First-principles data

Task: estimate the HSE06 (partly with r2SCAN force constants) + T-matrix and Boltzmann transport result for Fe at the Si position in zinc blende carborundum (defect charge +1, spin moment 1 μ_B, 1×10²⁰ defects per cm³, phonon-electron scattering not included) (remark: the same calculation in r2SCAN missed its lab check on dopants that give free carriers; the defect's scattering is probably a little low; leaves out scattering by the defect's spin or reorientation; may not be converged in the phonon mesh; from a small supercell, whose images affect the defect strongly).
Answer: κ_L (300 K, boundary MFP 20 nm) 30.4 W/(m·K), κ_L (300 K, boundary MFP 100 nm) 67.3 W/(m·K) and κ_L (300 K, boundary MFP 1000 nm) 125 W/(m·K)

Q: What does PBE0-D3(BJ) on r2SCAN+rVV10 geometries give for one HF molecule in porous OSG (SiCOH) network of composition Si27C18O45H54 with three Si atoms for every two methyl groups (lowest-energy site in one cell, centered 2.67 Å from the nearest atom of the pristine glass, shortest contact H–O 1.63 Å) (remark: not checked against measurements; the glass is a bond-switching model)?
A: The insertion energy (from the gas phase, negative when bound) is -0.50 eV.